crystal & system & theory & remark & result \\
\hline
W_In near the a-HfO2/a-In3GaZn2O8 interface & at a depth of 0.7 Å in amorphous In3GaZn2O8 from interface 2, 6-fold coordinated by O & DFT-HSE06 & one site in one model; one charge is only metastable; the glass itself may hold the carrier; includes a wider rearrangement of the stack; not converged with the cell's size & (+3/+1) charge transition level above the VBM of amorphous In3GaZn2O8 3.04 eV; energy from the +3/+1 transition level up to the amorphous In3GaZn2O8 CBM -0.78 eV; (+3/+1) charge transition level above the VBM of amorphous HfO2 3.04 eV; energy from the +3/+1 transition level up to the amorphous HfO2 CBM 2.52 eV \\
N_O near the a-Al2O3/a-In3GaZn2O8 interface & 2.4 angstroms inside the In3GaZn2O8 (amorphous) from interface 1 & TASK & one site in one model; the glass itself may hold the carrier; the same calculation in HSE06 missed its lab check & (0/-1) charge transition level above the VBM of amorphous In3GaZn2O8 1.07 eV \\